First-principles data

LAK on r²SCAN geometries gives an O atom (bonded to 3 In and 1 Zn; 2.89 Å from the defect) at an O vacancy holding one H (charge -1; as H on metal; the missing O was bonded to 3 In; nearest metals In at 1.9 Å, In at 2.0 Å, In at 2.4 Å, In at 2.7 Å and Zn at 4.0 Å) in non-crystalline In-Zn oxide of metal composition In:Zn = 5:1 (remark: such values missed their lab check; a learned potential made the glass; the structure isn't a minimum in HSE06; it may ionize in a larger cell; metals trap two of the electrons, and in HSE06 such forms are almost never as stable as charge +1) a C_Q (e²qQ/h) of ¹⁷O of 1.18 MHz.
LAK on r²SCAN geometries gives an O atom (neighbours Ga at 1.85 Å (which has 4 O), Ga at 1.85 Å (4 O), Zn at 2.01 Å (3 O); 2.92 Å from the defect) at interstitial H (charge -1; as H on metal; nearest metals Zn at 1.7 Å, In at 2.2 Å, In at 2.2 Å, Ga at 2.9 Å and In at 3.3 Å) in low-density non-crystalline InGaZnO$_{4}$ (mass density 4.75 g/cm³) (remark: such values missed their lab check; a learned potential made the glass; usually not the lowest form at this charge; includes a lasting rearrangement of the glass; the sign means little, as η is near 1) a C_Q (e²qQ/h) of ¹⁷O of 4.03 MHz and an EFG asymmetry parameter η of 0.99.
r²SCAN predicts that an O atom (bonded to 2 In and 2 Zn; 3.30 Å from the defect) at an O vacancy (charge +2; the missing O was bonded to 2 In and 2 Zn; nearest metals Zn at 2.3 Å, In at 2.5 Å, Zn at 2.6 Å, In at 3.1 Å and In at 3.3 Å) in a-In–Ga–Zn–O with cation ratio In:Ga:Zn = 4:2:3 (remark: such values missed their lab check; a learned potential made the glass) has a C_Q (e²qQ/h) of ¹⁷O of -1.30 MHz and an EFG asymmetry parameter η of 0.55.
LAK on r²SCAN geometries predicts that an O atom (bonded to 2 In and 2 Ga; 3.32 Å from the defect) at an O vacancy holding two H (charge 0; as two H on metals; the missing O was bonded to 3 In and 1 Ga; nearest metals Ga at 1.9 Å, In at 2.2 Å, In at 2.3 Å, In at 2.5 Å and In at 3.4 Å) in non-crystalline In-Ga oxide of metal composition In:Ga = 2:1 (remark: such values missed their lab check; a learned potential made the glass) has a C_Q (e²qQ/h) of ¹⁷O of 3.49 MHz.